Computed values

| formula | space group | method | enthalpy of formation [eV per atom] |
|---|---|---|---|
| Sc7Sn | P-6m2, #187 | GGA-PBE | -0.2 |